Simulation summary

formula & symmetry & case & functional & computed VBM–CBM gap [eV] \\
\hline
InAg & No. 187 & +2% strain along [11-20], no Poisson relaxation & LDA & 0.00 \\